Compound  Space group  Case  Theory  Remark  Mean atomic volume [A^3/atom]
Mg2GeSe4  Fd-3m  -  SevenNet-0+D3(BJ) (machine-learned potential)  -  23
Co2 Ir1 Ru1 Sc2  C2/m, no. 12  -  MACE-MPA-0 (machine-learned potential)  -  15
InAlP2  P3m1  +1.5% biaxial strain in the (0001) plane  PET-MAD-S 1.6+D3(BJ) (machine-learned potential)  -  23
Ag1 Nb1 Pt2  P4/mmm, no. 123  -  r²SCAN  -  16
As1 Ba3 I1 Se2 Sr1  Pm, no. 6  -  r²SCAN  -  38
Br3 Cl1 In2 Pd1  Amm2, no. 38  -  LDA  -  29
Al2 Au2 Ba1 Mg1  P-3m1, no. 164  -  r²SCAN  -  23
L21 MnFe2Ga  -  -  OFR2  not the ground state  11